DFT results

With PBEsol, we obtain for monoclinic HgAg<sub>2</sub>SiO<sub>4</sub> (No. 7) (ε_[010] = -0.8%, uniaxial) an E<sub>strain</sub> of 0.191 meV per atom and a σ (uniaxial, tension positive) of -0.451 GPa. Calculations on trigonal Pb<sub>5</sub>Ge<sub>11</sub> (No. 156) ((0001) plane strained biaxially by +3%) with r2SCAN (remark: doubtful) yield an E<sub>strain</sub> of 15.26 meV per atom.